Crystal; Space group; Method; Result
CaFe(NO)(CN)5·4H2O; P-1; r2SCAN+rVV10; hole effective mass along the a axis 3.4 m₀
Cu2Pd5Sc; Pbam; DFT-r2SCAN; volume per atom 14.6 Å^3/atom
Ba2EuO6Pu; P21/c; DFT-r2SCAN; volume per atom 16.6 Å^3/atom
AlNiY4; P21/m; DFT-r2SCAN; "⟨q_Bader⟩(Y) 1.19 e; ⟨q_Bader⟩(Ni) -2.48 e; ⟨q_Bader⟩(Al) -2.28 e"